Computed values

PtCuAl4 [#97], silicon at the aluminum position, 1-in-16 replacement
functional: PET-OMat-S (machine-learned potential)
ΔE_sub: 0.4 eV

CdZnTe2(11-20) slab [#160], thickness t = 9.0 Å
functional: HSE06@PBE
conduction band minimum below the vacuum level: 3.5 eV

KNaMn2Fe2As4 [#35]
functional: r²SCAN
remark: doubtful: it includes the strain energy of another functional's geometry
ΔH_f: -0.3 eV per atom

Fe(001) slab [#225], thickness t = 3.4 Å
functional: GGA-PBEsol
remark: doubtful
surface formation energy: 2.8 J m-2
experimental value: Fe (Im-3m): mean surface energy 1.95 J/m²

Ti2AlN [#194], zinc at the aluminum position, 1-in-8 replacement
functional: PET-OMAD-S (machine-learned potential)
ΔE_sub: 0.6 eV

Rh [Fm-3m], neutral H interstitial, 27-atom cell
functional: GGA-PBEsol
greatest distance moved by any host atom: 0.038 Å

HgZnS2 [P3m1], As substituting for S (site 1 of 6), 1 in 18
functional: PET-OMat-S (machine-learned potential)
ΔE_sub: 1.5 eV

PtSeTe [P3m1]
functional: GGA-PBE
density of states N(E) averaged over approximately E_F ± 0.2 eV: 0.321 states/eV per atom

AlN [F-43m], S substituting for N, 1 in 27
functional: GGA-PBE
remark: doubtful
M_tot per cell: 0.406 μ_B
maximum local spin moment: 0.002 μ_B

Sr2ZrTiO6(100) slab [#87], thickness t = 5.7 Å
functional: rigid-ion Morse (force field)
surface formation energy: 1.5 J m-2

CuCrO2 [C2/m]
functional: GGA-PBEsol
unit-cell parameter a: 4.922 Å
unit-cell parameter b: 2.955 Å
lattice constant c: 5.960 Å

ZnSnAl4O8 [#12], nitrogen at the oxygen position (next to 3 Al), 6.25% N-doped
functional: LDA
calculated maximum gap around the Fermi energy: 1.357 eV
calculated highest occupied to lowest unoccupied eigenvalue gap: 0.000 eV